With transition-state theory on rev-vdW-DF2//r2SCAN+rVV10, we obtain for MoCl5 adsorbed on a full inhibitor layer of (dimethylamino)trimethylsilane (bound by SiMe3(NMe2) + H* → SiC3H9* + C2H7N; 2.7 per nm²) on amorphous MoO3 with an OH density of 4.1 nm⁻², as a model of native Mo oxide (surface cell area 1.46 nm²) (remark: not checked against measurements; a surface atom is drawn up, over an unknown barrier; one patch of a glass that a learned potential made; with estimated vibrations) a log10 of the molecular desorption rate constant in s⁻¹ at 250 °C of 13.0.